r2SCAN run on Fe₂U₃C₅ in I4/mmm, #139 finished: shear modulus μ = 68.9 GPa, elastic modulus = 183 GPa, Poisson's ratio (μ) = 0.33, calculated density = 11.8 g/cm³, bulk modulus B = 175 GPa, universal anisotropy factor AU = 3.7